DFT results

## WSeTe (P63mc), 2D form, 3 layers
PBE+rVV10L results
remark: doubtful
conduction band minimum below the vacuum level: 5.06 eV

## orthorhombic BaBr2, iodine-for-bromine substitution (3-fold site), 1 in 16
r²SCAN results
a: 8.379 Å
cell length b: 5.005 Å
unit-cell parameter c: 9.997 Å
mean distance between the dopant and its 3 nearest neighbours: 3.558 Å
volumetric strain based on volume per atom: 1.309 %

## RuFeBr6 (R3), sheet, 2 layers
rev-vdW-DF2 results
remark: doubtful
cleavage energy: 0.31 J m⁻²

## CaCdSn2O6 (R3)
PBE results
bulk elastic modulus: 123 GPa

## Sb2SSeTe (P21/m), 2D form, 2 layers
PBE+D3 results
directionally averaged hole effective mass (harmonic mean): 0.877 m₀

## Hf2Ti3CN4 (R-3m), zirconium-for-hafnium substitution, 25% Zr
LDA (VWN) results
electronic DOS in a window of about ±0.4 eV centered on the Fermi energy: 0.375 states/eV per atom

## CoAg (R-3m), (11-20) slab, 6.8 Å film
PBE results
mean nearest-neighbour distance: 2.505 Å
height difference between the highest and lowest nuclei in the film: 5.741 Å
closest atom–atom distance: 2.266 Å

## WMoTe4 (Pmn21), 2D form, 1 layer
optB88-vdW results
work function Φ: 4.66 eV

## YSc2In2N5 (Immm), (010) surface, 9.3 Å film
PBEsol results
surface energy: 1.01 J m⁻²

## MoW2Se3Te3, 2D form
HSE06 results
theoretical Eg: 1.87 eV

## NbSiC2 (P3m1)
r²SCAN results
electronic DOS in a window of about ±0.4 eV centered on the Fermi energy: 0.334 states/eV per atom

## MgZnO2 (R-3m), (11-20) slab, 7.4 Å film
LDA results
mean nearest-neighbour distance: 2.017 Å
height difference between the highest and lowest nuclei in the film: 5.856 Å
closest atom–atom distance: 1.979 Å